Calculated properties

H$_3$O⁺-assisted cleavage of the Si–N bond of SiF$_3$-N(SiH$_3$)$_2$ (a Si3N4 model cluster) by H$_3$PO$_4$ in water, with 3 extra water molecules treated explicitly, 1 mol L⁻¹ preassembled etchant, via an associative pathway by r2SCAN-D4/SMD//B3LYP-D4 (remark: this method missed its lab check) → Gibbs energy of the product complex relative to the separated reactants (25 °C) 2.6 kJ/mol
the aqueous cleavage of the Si-O bond of Si(OH)3-OSi(OH)3 (a cluster model of SiO2) by two HF, 3 further explicit waters, etchant at 1 mol/L, its parts already together, associative path by ωB97M-V/C-PCM//B3LYP-D4 (remark: this method missed its lab check) → Gibbs energy of the product complex relative to the separated reactants (25 °C) 9.1 kJ/mol
the aqueous oxidation of the Si-H bond of SiF3-H by peracetic acid with HF, 3 further explicit waters, etchant at 1 mol/L, its parts already together, multistep oxidation by ωB97M-V/SMD//B3LYP-D4 (remark: this method missed its lab check) → Gibbs energy of the product complex relative to the separated reactants (25 °C) -473.9 kJ/mol
aqueous cleavage of the Si-Sb bond of SiH2(OH)-SbH2 (a cluster model of antimony-doped silicon) by water (helped by NH3), 3 additional explicit water molecules, 1 M etchant, associative mechanism by ωB97M-V/C-PCM//B3LYP-D4 (remark: this method missed its lab check) → Gibbs energy of the product complex relative to the separated reactants (25 °C) -35.7 kJ/mol
the aqueous cleavage of the B-N bond of B(NH2)2-NHB(NH2)2 (a cluster model of boron nitride) by F⁻, 3 further explicit waters, etchant at 1 mol/L, associative path by r2SCAN-D4/SMD//B3LYP-D4 (remark: this method missed its lab check) → Gibbs energy of the product complex relative to the separated reactants (25 °C) 40.7 kJ/mol
Si–O bond cleavage in Si(OH)$_2$F-OSiH$_3$ (a cluster model of SiO$_2$) by HF in aqueous solution, 2 additional explicit water molecules, 1 M etchant, associative mechanism by LC-ωPBE-D3(BJ)/SMD//B3LYP-D4 (remark: this method missed its lab check) → Gibbs energy of the product complex relative to the separated reactants (25 °C) 18.1 kJ/mol
breaking of the germanium-germanium bond in Ge(GeH$_3$)(OH)$_2$-GeH$_3$ (a molecular model of germanium) by the HF$_2$⁻ ion in water, associative path, 1 extra explicit water, 1 M etchant by PBE0-D3(BJ)/SMD//B3LYP-D4 (remark: this method missed its lab check; with so few waters the separated reactants lie too high, so the etchant seems too reactive) → Gibbs energy of the product complex relative to the separated reactants (25 °C) 9.6 kJ/mol
aqueous cleavage of the Ti-N bond of Ti(OH)3-NHTi(OH)3 (a cluster model of the oxidised surface of a nitride of Ti) by two HF, explicit solvation by 3 extra waters, 1 molar etchant in preassociated form, bond from metal to entering group formed first by LC-ωPBE-D3(BJ)/SMD//B3LYP-D4 (remark: this method missed its lab check; includes the metal's uptake of water; the metal may hold too few waters; forms with a further bridge, which can be much lower, were left out) → Gibbs energy of the product complex relative to the separated reactants (25 °C) -169.9 kJ/mol